At the TASK on r2SCAN geometries level, MgZnO2 in space group Pmc2₁ with 3.12% Nb substitution on the Mg sublattice, 6.6×10²⁰ cm⁻³ (ordered alloy, neutral dopants in a periodic supercell, undoped r2SCAN lattice parameters, without SOC) (remark: not checked against measurements) shows a doping-induced shift of the lowest level of the split valence band edge (majority spin) of -0.044 eV, a spectral weight of the lowest component of the split valence band maximum in the majority-spin channel of 28 %, a shift of the second-lowest majority-spin VBM-derived level upon doping of 0.012 eV and a spectral weight of the second-lowest-energy component of the split valence band maximum in the majority-spin channel of 61 %. At the optB88-vdW//rev-vdW-DF2 level, the Langmuir–Hinshelwood step TiF4* + Al* → TiF3* + AlF* on Al-precovered (17.1 Al per nm²), Al-terminated Al3Ti(110) (slab cell with a surface area of 1.4 nm²) (remark: the same calculation in rev-vdW-DF2 missed its lab check on clean surfaces' barriers; the surface itself rearranges; the layer rearranges into a higher form than its reference, and a lower one may exist; a structure isn't fully relaxed; the barrier may be too low, as DFT didn't follow the whole path; DFT didn't follow the whole path) shows an activation energy relative to the separately adsorbed reactants of 0.14 eV. At the r2SCAN+rVV10 level, the etch step (*N)2SiF2 + FNO(g) → (*N)SiF3 + *N(NO) (FNO breaking the Si-N back bond; once the site has reacted with 1 HF; the site also has a dative bond to *NH2) on β-Si3N4(0001) at surface densities of 6.0 F nm⁻² and 6.0 NH nm⁻² (A_cell = 1.50 nm²) shows a ΔE_ZPE, adsorbed reactant to TS of 0.01 eV, a ZPE correction to the transition-state energy relative to the separated reactants of 0.03 eV, a zero-point contribution to the adsorption energy of the reactant of 0.02 eV and a zero-point term in the energy of reaction, referenced to the separated reactants of 0.05 eV. According to r2SCAN on r2SCAN+rVV10 geometries, a surface Ru atom (bonded to 9 Ru, and to Hf of the adsorbate; 0.1 Å below the adsorbate-free surface's top heavy atom) beside intact adsorbed Hf(OEt)4 on clean (0001) surface of ruthenium (coverage = 0.63/nm2) has an initial-state Bader charge of Ru (no core hole) of -0.38 e and a QTAIM charge of Ru in the presence of the core hole, including the hole's charge of -0.64 e. At the B3LYP-D4/C-PCM with no outer waters level, aqueous [Cu(C5H8NO2)(H2O)4]⁺ (octahedral, doublet, ligand bound by 1 amine N and 1 carboxyl O; ligand, in any protonation state: L-prolinate) shows an oxygen–hydrogen bond length for the most positive hydrogen of 0.972 Å, a zero point energy EZP of 608.2 kJ mol⁻¹ and a CN of Cu of 6. According to HSE06 hybrid DFT, the N-Y pair (N_O–Y_Hf) in monoclinic HfO2 (charge +3, spin 1/2, on the O site with 3 Hf at a mean 2.08 Å, about C1 symmetry, nucleus: Y with 6 O at 2.11 to 2.30 Å and 1 N at 2.95 Å, part of the defect, 2.95 Å from the atom with the most spin) (remark: the isotropic part lacks core polarization) has an isotropic HFCC of ⁸⁹Y of 0.82 MHz and an axial component b of the ⁸⁹Y hyperfine tensor (where A∥ = a + 2b) of -0.12 MHz. According to PBEsol on HSE06 geometries, vanadium (V, which isn't a vacancy) on Si's site next to a vacancy of Si in 4H-SiC [P63mc] (4H polytype, charge -1, spin 1, on the hexagonal site of Si and the quasi-cubic site of Si, about Cs symmetry, nucleus: Si with 4 C at 1.83 to 1.91 Å, 3.68 Å from the atom with the most spin, mean of 2 alike) (remark: the isotropic part lacks core polarization) has a ²⁹Si isotropic hyperfine coupling constant of 9.57 MHz and a ²⁹Si anisotropic hyperfine parameter b (with A∥ = a + 2b) of -0.58 MHz. According to LAK on r2SCAN geometries, an O atom (of a hydroxyl; neighbours In at 2.18 Å (which has 4 O), In at 2.32 Å (6 O), In at 2.32 Å (6 O); H at 0.979 Å; 0.98 Å from the defect) at interstitial H (charge -1; as a hydroxyl; nearest metals In at 2.4 Å, In at 2.7 Å, In at 2.8 Å, In at 2.8 Å and Zn at 3.2 Å) in amorphous In-Zn oxide (In:Zn = 5:1) (remark: such values missed their lab check; a learned potential made the glass; it may ionize in a larger cell; metals trap two of the electrons, and in HSE06 such forms are almost never as stable as charge +1; includes a lasting rearrangement of the glass) has a nuclear quadrupole coupling constant C_Q of ¹⁷O of -5.83 MHz and a ηQ of 0.27. According to GGA-PBEsol, the band of the Ge-N stretch of N bonded to two C and Ge (one mode per cell) at the reacting site after the step Hf(NMe2)4 → Hf(NMe2)3* + NMe2* on pristine Ge(100) in the p(2×2) asymmetric-dimer structure (1.3 nm² per periodic cell) (remark: another conformer than in r2SCAN+rVV10; the product may have lower forms) has a mean length of the bonds involved in the stretch of 1.884 Å. At the optB88-vdW//rev-vdW-DF2 level, the surface reaction CH3NN_ads → CH2NN_ads + H_ads on single-crystal Pt(111) (remark: not checked against measurements) shows a reaction energy with each species adsorbed separately of 0.28 eV. At the PBEsol on r2SCAN geometries level, amorphous SiO2 with one OH group to six Si, containing one interstitial Ga atom (q = +2, midgap Fermi level, mean over the most stable site in each supercell) (remark: not checked against measurements; the glass is a bond-switching model) shows a solution energy relative to bulk Ga of 3.36 eV and a dissolution energy with respect to a free Ga atom of 0.30 eV. At the HSE06 hybrid DFT level, the Sr-vacancy pair (Sr_La–V_O) in A-type La2O3 (charge 0, spin 1/2, on the O site with 6 La at a mean 2.73 Å, about Cs symmetry, nucleus: Sr with 6 O at 2.38 to 2.87 Å, part of the defect, 5.65 Å from the atom with the most spin) (remark: the isotropic part lacks core polarization) shows a smallest-magnitude principal value of the ⁸⁷Sr hyperfine tensor of -17.2 MHz, a principal HFCC A(⁸⁷Sr), intermediate in magnitude of -17.3 MHz and a largest-magnitude principal value of the ⁸⁷Sr hyperfine tensor of -26.1 MHz. At the binary-encounter-Bethe (BEB) theory on G0W0 levels//ωB97X-D3(BJ) level, gaseous MoCpF (name: (cyclopentadienyl)fluoromolybdenum) (remark: not checked against measurements) shows a total electron ionization cross section at 50 eV of 18.2 Å², a total electron ionization cross section at 70 eV of 19.2 Å², a total electron ionization cross section at 100 eV of 18.8 Å², a total electron ionization cross section at 200 eV of 15.1 Å², a total electron ionization cross section at 500 eV of 8.97 Å² and a total electron ionization cross section at 1000 eV of 5.46 Å². At the one-shot HSE06 on r2SCAN+rVV10 orbitals and geometries level, a substrate-free Hf0.5Zr0.5O2 film with a thickness of 6 cation layers, cut parallel to the (001) plane of the polar Pca21 crystal (polar axis c, Hf and Zr in alternate planes, 1×2 cell, with 2 × (OH⁻ added on the positive face and H⁺ added on the negative face), doped with 1 N for O and 1 F for O per 53 Å² cell, dopants in the middle layers) (remark: not checked against measurements) shows a solution energy of N taking up HF and NH3 and giving off H2O of 1.634 eV per N. According to HSE06 hybrid DFT, a single germanium vacancy near the boundary between SiO2 and (001) Si0.5Ge0.5 pseudomorphically strained to silicon (Si0.5Ge0.5 side of interface 1, d = 3.7 Å, NN = 1 Ge + 3 Si) (remark: one site in one model) has a total spin magnetization in charge state 0 of 0.00 Bohr magnetons and a smallest Si-Si interatomic distance across the vacant site (charge state 0) of 2.61 Å. According to r2SCAN+rVV10//rev-vdW-DF2, Al–N(CH3)2 bond scission in adsorbed Al(N(CH3)2)2(EtCp) giving Al(N(CH3)2)(EtCp)* + N(CH3)2* on Ni2Al3(10-11) with Al termination (remark: the same calculation in rev-vdW-DF2 missed its lab check; an adsorbate's ring lies on the surface, and has nearly left its metal; the barrier may be far too high, as the path may not begin at the reactant's lowest pose) has an Ea from the adsorbed reactant of 0.86 eV. At the ωB97M-V/SMD//B3LYP-D4 level, the fourth transition state in the aqueous cleavage of the Si-O bond of Si(OSi(OH)3)F2-OSi(OH)3 (a cluster model of SiO2) by acid hydrolysis with H3O⁺ (3 further explicit waters, etchant at 1 mol/L, associative path; at this point: Si-O breaks) shows a Wiberg bond index of the Si–O bond to the leaving group of 0.21, an intrinsic atomic orbital partial charge on the central silicon atom of 2.03 e and an IAO charge on the leaving O of -0.87 e. According to RPBE on rescaled r2SCAN geometries, chlorine trapped by the titanium vacancy in tetragonal Ti2CN [I4_1/amd, no. 141] (Cl coordinated by 5 Ti, 4 C and 5 N, host C shifted off its lattice sites) (remark: not checked against measurements; the lowest interstitial has a host atom off its site, which may take a high barrier to reach; in the undisturbed crystal it would dissolve less, bind to vacancies much more strongly and perhaps move faster; the small cell strains the interstitial, raising its energy) has a binding energy Eb between the vacancy and the Cl interstitial (zero-point vibrations omitted, positive if binding is favourable) of 5.36 eV and a trapping energy of interstitial chlorine at the vacancy (positive if trapping is favourable, including r2SCAN zero-point energy) of 5.37 eV. According to r2SCAN molecular dynamics, one impact of a neutral 15 eV Ar atom on F/W(110) with 14.2 F per nm² added to the bare surface (at normal incidence, aiming point 0.1 Å from the highest-lying atom (F), impact line 0.08 Å from F 1.6 Å higher than the top and 1.37 Å from W at the top, slab temperature 0 K, depths taken below the host's highest atom, negative above it) (remark: one trajectory, not a mean) has a projectile KE after 1.3 fs of 15.00 eV, a projectile KE after 8.9 fs of 14.86 eV, a projectile KE after 16.6 fs of 13.11 eV, a projectile KE after 24.6 fs of 5.64 eV, a projectile KE after 26.4 fs of 3.97 eV and a projectile KE after 57.4 fs of 2.66 eV. According to r2SCAN+rVV10, a surface Mo atom (bonded to 10 Mo, and to Nb and Cl of the adsorbate; 0.1 Å above the adsorbate-free surface's top heavy atom; one of 4 alike) beside reacted NbCl5 (split into Cl2Nb (on Mo) and 3 × Cl (on Mo)) on clean (110) surface of molybdenum (coverage = 0.89/nm2) (remark: other products may be lower) has a min. Mo-Mo bond distance of 2.63 Å, a longest Mo–Mo bond length of 3.18 Å, a length of the Mo-Nb bond to the adsorbed species of 2.58 Å and a length of the Mo-Cl bond to the adsorbed species of 2.62 Å. According to transition-state theory with Eckart tunneling on ωB97M-V//ωB97X-D3(BJ), the gas-phase protolysis Rh(EtCp)(cod) + HI → Rh(cod)I + EtCpH (EtCpH: 1-ethylcyclopentadiene, cod: 1,5-cyclooctadiene) (remark: this method missed its lab check on rates) has a log₁₀ of the rate coefficient in cm³ molecule⁻¹ s⁻¹ at 100 °C in the high-pressure limit of -20.6, a log₁₀ of the rate coefficient in cm³ molecule⁻¹ s⁻¹ at 200 °C in the high-pressure limit of -19.1, a log₁₀ of the rate coefficient in cm³ molecule⁻¹ s⁻¹ at 300 °C in the high-pressure limit of -18.2 and a log₁₀ of the rate coefficient in cm³ molecule⁻¹ s⁻¹ at 400 °C in the high-pressure limit of -17.5. At the DD-r2SCAN level, Au on Ga's site in zinc-blende GaAs [F-43m] (net spin 3 μB at charge +1 and 2 μB at charge 0) (remark: the spin is unsure; such values missed their lab check) shows a vertical emission energy for radiative electron capture at charge state +1 of 1.21 eV and a vertical hole photoionization energy of the defect in charge state +1 of 0.13 eV. At the r2SCAN meta-GGA level, the recoil ejection of CuN from the surface of initially clean Cu(111) with 4.6 N atoms added per nm² (whole CuN group kicked away from the surface along its normal, ligands shared with neighbours included, 8 Cu-Cu, 1 Cu-N and 3 N-Cu surface bonds, Cu 0.27 Å below the topmost atom, 0.66 nm² slab cell at 0 K) shows a ⟨d(Cu-Cu)⟩ to the surface before the kick of 2.71 Å, a Cu–N distance (bond to the surface, before recoil) of 1.92 Å, a mean length of its N-Cu bonds to the surface before the kick of 1.88 Å, a Cu–N distance inside the group before the recoil kick of 1.84 Å, a total Bader charge of the group before recoil of -0.53 e and a QTAIM charge of the kicked Cu atom prior to the kick of 0.50 e. According to RPBE, Al at the coincidence interface of Ru(0001) with TiN(001) (one solute atom per 1.01 nm², matched at 16:11 surface cells, rotated by 4.3°, TiN strained by 3.1% and -0.2%) (remark: not checked against measurements; an idealized interface, with no sites tried inside the TiN) has a solute segregation energy to the lowest-energy site from a substitutional site in bulk Ru (negative if bound) of -0.61 eV. At the r2SCAN+rVV10 level, the band of the antisymmetric C-H stretch of CH3 bonded to Al (8 modes per cell) at the reacting site after the step O-SiMe3* + Al2Me6 → O-Al2Me5* + SiMe4 (earlier: SiMe3(NMe2) binds at O-H and loses NMe2 as HNMe2) on α-cristobalite SiO2(101) with a single-silanol density of 4.9 nm⁻² (1.6 nm² per periodic cell) (remark: such values missed their lab check in r2SCAN+rVV10; the product may have lower forms) shows a harmonic frequency ω of the band's lowest-frequency mode of 3063 cm^-1, a position of the band's highest-lying mode in the harmonic approximation of 3090 cm^-1, a band position in the harmonic approximation with the electric vector perpendicular to the surface of 3080 cm^-1 and a harmonic frequency ω as probed by a surface-parallel IR field of 3070 cm^-1. At the TASK level, an O vacancy with added 2 F near the interface of HfO2/SiO2 on Si(001) (model 2) (d = 0.0 Å into Si, interface 1: upper Si(001)/SiO2) (remark: one site in one model; shallow levels aren't counted) shows a Fermi-level-independent charge state within the band gap of Si of 0.00 e. At the ωB97M-V//r2SCAN+rVV10 level, the reaction Al(OiPr)2* + F* + iPrOH(g) → Al(OiPr)3* + HF(g) at a top Al atom (originally bonded to 5 F) on α-AlF3(01-12) at its fivefold site (1.92 nm² cell) (remark: not checked against measurements; a state may be metastable) shows a ΔE of ligand uptake of 0.80 eV. According to r2SCAN with HSE06 band edges, Ta substituting for Zn in cubic ordered Mg0.125Zn0.875Se [F-43m, no. 216] (ordered alloy, 4b site with 4 Se nearest neighbors at an average distance of 2.47 Å, chemical potentials set to those of the pure elements) (remark: not checked against measurements) has a formation energy (EF = Eg/2) of 2.14 eV and a lowest-formation-energy charge state at midgap of 1 e. According to r2SCAN meta-GGA, the C-Cl pair (C_Si–Cl_i) in diamond cubic Si (spin state with total moment 1 μB for defect charge 0 and 0 μB for defect charge -1, metastable form of the defect at charge 0) (remark: it has rearranged away from the named sites; from an extrapolated curve; such barriers missed their lab check, and real ones can be far lower) has a classical hole capture barrier at charge -1 from the configuration coordinate diagram of 1.10 eV. According to CCSD(T)//ωB97X-D3(BJ), the gas-phase protolysis SiH2I2 + CH3CH2OH → SiH2IOCH2CH3 + HI (remark: the same calculation in ωB97M-V missed its lab check on activation energies; its basis overbinds saddles with such heavy atoms, so the barrier is probably too low) has an enthalpy barrier at 298 K with respect to the free reactants on the singlet potential energy surface of 20.1 kJ mol⁻¹. At the r2SCAN meta-GGA level, cubic CoAl [Pm-3m, no. 221] (stretched along [221], otherwise unconstrained) (remark: run without spin, though a magnetic state lies lower at the highest stress; past the first instability in r2SCAN) shows a strain energy at 17.5% tensile strain of 250.6 meV/atom, a strain energy at 20% tensile strain of 305.7 meV/atom, a strain energy at 22.5% tensile strain of 361.3 meV/atom, a strain energy at 25% tensile strain of 416.8 meV/atom, a strain energy at 27.5% tensile strain of 471.7 meV/atom and a strain energy at 30% tensile strain of 525.3 meV/atom. At the HSE06 hybrid DFT level, O added to a Si dangling bond backed by two C and one N, near the interface between nitrided SiO2 and the (11-20) face of 4H-SiC (4H-SiC side, 0.7 Å from interface no. 2) (remark: one site in one model; a lower structure may be missing; this method missed its lab check) shows a Fermi level above the 4H-SiC VBM at which charge states 0 and -1 have equal formation energy of 0.75 eV.